{"compound": "MnPd₄", "space_group": "I4/m", "method": "DFT (r2SCAN)", "bulk modulus [GPa]": 166}
{"compound": "Sr₂Cu₄Zn₅", "space_group": "Fmmm", "method": "DFT (r2SCAN)", "bulk modulus [GPa]": 61}